DFT results

compound & case & method & remark & E$_{vac}$ − E$_{CBM}$ [eV] \\
\hline
Mo2SSe2Te & sheet & r²SCAN & doubtful & 3.64 \\